Simulation summary

At the PET-OMAD-S (machine-learned potential) level, the TiRh5(100) surface [#65] (3.8 Å thin film) shows a surface formation energy of 2.50 J/m2.
According to DFT-LDA, the MgIn2Se4(101) surface [#121] (20.7 Å thin film) (remark: doubtful: it includes the strain energy of another functional's geometry) has a surface formation energy of 0.54 J/m2.